Computed values

At the RPBE level, tetragonal Ca₂CuNiO₆ (space group P4/mmm) (remark: doubtful: it includes the strain energy of another functional's geometry) shows an E_f of -1.33 eV/atom.
According to DFT (PBE), Pb3ZrSn2O9 (space group Cmm2) has an E_f of -1.74 eV/atom.
According to DFT (PBEsol), TaWMoC3 (space group P3m1) has an E_f of -0.15 eV/atom.
At the DFT (r2SCAN) level, tetragonal MnCd₃O₄ (space group P4/mmm) (remark: doubtful: it includes the strain energy of another functional's geometry) shows an E_f of -1.38 eV/atom.
At the DFT (PBEsol) level, orthorhombic Sc₃Al₂InN₆ (space group Pmm2) shows an E_f of -1.37 eV/atom.
According to rSCAN, orthorhombic HfGe (space group Cmcm) (remark: doubtful: it includes the strain energy of another functional's geometry) has an E_f of -0.58 eV/atom.
At the rev-vdW-DF2 level, Ge2BiSbTe5 (space group R3m) shows an E_f of -0.12 eV/atom.
At the PET-OMat-S (machine-learned potential) level, D03 Fe₃Ga shows an E_f of -0.08 eV/atom.
At the r²SCAN+D3(BJ) level, LiCl (space group F-43m) shows an E_f of -2.13 eV/atom. As measured, LiCl (NaCl structure, Fm-3m) has a formation enthalpy of -96 kcal/mol, or -2.08 eV/atom (298 K).
At the DFT (r2SCAN) level, a 2D form of dibismuth tritelluride shows an E_f of -0.26 eV/atom.
At the PET-OMat-S (machine-learned potential) level, hexagonal Cu₄In (space group P6̄m2) shows an E_f of 0.22 eV/atom.
According to DFT-LDA, tetragonal SnBiSbSe₄ (space group I4̄m2) has an E_f of -0.19 eV/atom.
According to r²SCAN+D3(BJ), NaSbF4 (space group R-3m) (remark: doubtful: it includes the strain energy of another functional's geometry) has an E_f of -2.54 eV/atom.
According to PBE+D3(BJ), trigonal TaWS₂Se₂ (space group P3m1) has an E_f of -0.85 eV/atom.
At the DFT (r2SCAN) level, monoclinic Sr₂HfPbO₆ (space group C2/m) shows an E_f of -2.84 eV/atom.
At the PET-OMat-S (machine-learned potential) level, SnSi4CGe4 (space group R3m) shows an E_f of 0.30 eV/atom.
According to DFT (r2SCAN), trigonal CdHgZn₂Se₄ (space group P3m1) (P3m1-type order, 10% pairs of dissimilar atoms) (remark: doubtful: it includes the strain energy of another functional's geometry) has an E_f of -0.63 eV/atom.
At the revTPSS level, monoclinic TiSn₃S₄Se₄ (space group C2/m) (remark: doubtful: it includes the strain energy of another functional's geometry) shows an E_f of -0.60 eV/atom.
According to DFT (PBE), monoclinic K₃GaP₂ (space group C2/c) has an E_f of -0.39 eV/atom.
According to DFT (PBEsol), ZrGeO4 (space group I-4m2) has an E_f of -2.53 eV/atom.
At the optB88-vdW level, monoclinic ordered Si₀.₅Ge₀.₅ (space group C2/c) (remark: doubtful: it includes the strain energy of another functional's geometry) shows an E_f of 0.03 eV/atom.
At the WC level, tetragonal CsKAgInCl₆ (space group P4/nmm) (remark: doubtful: it includes the strain energy of another functional's geometry) shows an E_f of -1.40 eV/atom.
According to PET-OMat-S (machine-learned potential), Mn3Ni3AsP2 (space group P-62m) (remark: not the ground state) has an E_f of -0.44 eV/atom.
At the SCAN level, tetragonal Ru₄HfZrSi₄ (space group P4/mmm) shows an E_f of -0.82 eV/atom.